DFT results

CuAgF6 in R-3 (+2.4% equibiaxial strain in (11-20), other strain components zero) was studied in DFT-HSE06, where its net moment equals 0.00 μB/atom.
Sr in Fm-3m was studied in DFT (LDA), where its bulk modulus equals 14 GPa. In experiments on it, the bulk modulus is 12 GPa (fcc).
ordered Mg0.5Cd0.5Te in Cm was studied in DFT-HSE06, where its lattice constant a equals 15.28 Å, its lattice constant b equals 4.612 Å, its lattice constant c equals 7.964 Å, its density equals 4.712 g/cm³, its mean distance to the nearest neighbour equals 2.808 Å and its β of the conventional cell equals 100.1 °.
Within SCAN, ZnCaBaAs2 in Cmc21 (remark: doubtful: it includes the strain energy of another functional's geometry) is found to have an energy of formation of -1.13 eV/atom.
Within DFT-HSE06, AlWV in Cmcm is found to have an energy of formation of -0.17 eV/atom.
Within r2SCAN+SOC, GaRhV2 in P4/mmm is found to have an energy of formation of -0.39 eV/atom.
Within DFT-HSE06, Zr2CN in P63/mmc (same cell size and shape as Nb2CN) is found to have a calculated band gap of 0.00 eV.
Within DFT-PBEsol, Sc2AlF9 in P-3m1 (-1.6% biaxial strain in the (0001) plane) is found to have a volume of 14.5 Å³/atom.
ScLi2O6Cl in R-3 was studied in DFT-HSE06, where its volume equals 9.0 Å³/atom.
In3Zn3Pt2PdZr3 in Imm2 (pressure: 5 GPa) was studied in DFT-r2SCAN, where its longest distance from Zn to its first shell of neighbours equals 3.326 Å and its change in volume equals -3.357 %.
Within DFT-PBEsol, NbVW in P3m1 is found to have a density of states within about 0.2 eV of the Fermi level of 1.085 states/eV per atom, a mean Fermi velocity of 3.838 10⁵ m/s, a shear modulus (Hill average) of 55.03 GPa, a Young's modulus (Hill average) of 152.8 GPa, an elastic constant C11 of 295.2 GPa and an elastic constant C12 of 193.3 GPa.
Within OFR2, Zn3STeSe in Cc (remark: doubtful: it includes the strain energy of another functional's geometry) is found to have an energy of mixing from Zn3SSe2 and Zn3STe2 in the Cc structure of 9.109 meV/atom.